orthorhombic Ni2Pd3PtSi3 (Amm2, no. 38) / PBEsol / average nearest-neighbor distance around Ni (CN = 4): 2.551 angstrom